r2SCAN+rVV10 run on triclinic ordered Hf₀.₂₅Zr₀.₇₅O₂ (space group P1̄) finished: B0 = 176 GPa
the study of adsorption in BEEF-vdW (on RPBE's structures) run on orthorhombic Zr₃YN₄ (space group Cmmm), (201) slab, slab: large finished: Bayesian error estimate σ for the adsorption energy of oxygen (BEEF-vdW) = 0.42 eV